We ran HSE on amorphous Si₀.₇₄Ta₀.₂₆O₁.₂₇₂N₀.₅₇₂ (remark: a learned potential made the glass) and found that its computed Eg (with band tails) is 3.56 eV.